Computed values

PBEsol+DMFT predicts that V₂MoS₈ in Cmm2, #35 (P = 1.5 GPa) has a maximum dynamically screened moment of a d shell in the paramagnetic state of 0.136 Bohr magnetons, a largest instantaneous d-electron local moment of 1.737 Bohr magnetons and a ratio of the quasiparticle effective mass to the band mass of 1.091. PBEsol+DMFT predicts that CoAu₃ in Pm3̄m, #221 (keeping the CoPt₃ lattice) has a maximum dynamically screened moment of a d shell in the paramagnetic state of 1.808 Bohr magnetons, a largest instantaneous d-electron local moment of 1.910 Bohr magnetons and a ratio of the quasiparticle effective mass to the band mass of 5.581. PBEsol+DMFT gives TaMoAsP in Imm2, #44 a maximum dynamically screened moment of a d shell in the paramagnetic state of 0.079 Bohr magnetons, a largest instantaneous d-electron local moment of 1.736 Bohr magnetons and a ratio of the quasiparticle effective mass to the band mass of 1.052. PBEsol+DMFT gives MoMn₂B₄ in Immm, #71 a maximum dynamically screened moment of a d shell in the paramagnetic state of 1.475 Bohr magnetons and a largest instantaneous d-electron local moment of 2.341 Bohr magnetons. PBEsol+DMFT gives Ta₂TiSiC₄ in P3m1, #156 (ordering with P3m1 symmetry, 30% of pairs unlike) a maximum dynamically screened moment of a d shell in the paramagnetic state of 0.091 Bohr magnetons, a largest instantaneous d-electron local moment of 1.475 Bohr magnetons and a ratio of the quasiparticle effective mass to the band mass of 1.033. PBEsol+DMFT gives CrB-type NbB in Cmcm, #63 ((001) biaxial strain, ε_∥ = +2.25%, ε_⊥ = 0) a maximum dynamically screened moment of a d shell in the paramagnetic state of 0.062 Bohr magnetons, a largest instantaneous d-electron local moment of 1.688 Bohr magnetons and a ratio of the quasiparticle effective mass to the band mass of 1.075. PBEsol+DMFT gives MnTe₂ in Cmce, #64 ((001)-plane biaxial strain: -0.8%) a maximum dynamically screened moment of a d shell in the paramagnetic state of 2.998 Bohr magnetons and a largest instantaneous d-electron local moment of 3.252 Bohr magnetons. PBEsol+DMFT gives PbFe2Cl6 in P-31m (on the lattice of PbMn2Cl6) a maximum dynamically screened moment of a d shell in the paramagnetic state of 3.878 Bohr magnetons and a largest instantaneous d-electron local moment of 3.895 Bohr magnetons. PBEsol+DMFT predicts that SrPdNi4 in P-6m2 has a maximum dynamically screened moment of a d shell in the paramagnetic state of 0.482 Bohr magnetons, a largest instantaneous d-electron local moment of 1.017 Bohr magnetons and a ratio of the quasiparticle effective mass to the band mass of 2.930. PBEsol+DMFT predicts that CaNi₂Sb₂O₄Se₂ in I4/mmm, #139 (+2.4% strain applied along the [110] axis) has a maximum dynamically screened moment of a d shell in the paramagnetic state of 0.121 Bohr magnetons, a largest instantaneous d-electron local moment of 1.024 Bohr magnetons and a ratio of the quasiparticle effective mass to the band mass of 1.360. PBEsol+DMFT gives YCoGe2 in Cmcm a maximum dynamically screened moment of a d shell in the paramagnetic state of 0.095 Bohr magnetons, a largest instantaneous d-electron local moment of 1.343 Bohr magnetons and a ratio of the quasiparticle effective mass to the band mass of 1.173. PBEsol+DMFT predicts that Co5Ni6Al in Immm has a maximum dynamically screened moment of a d shell in the paramagnetic state of 1.148 Bohr magnetons, a largest instantaneous d-electron local moment of 1.714 Bohr magnetons and a ratio of the quasiparticle effective mass to the band mass of 2.417.